Ir₂Sb₂TeS (P2₁, #4) was studied in GGA-PBEsol (remark: doubtful), where its m_e* equals 0.66 m_e.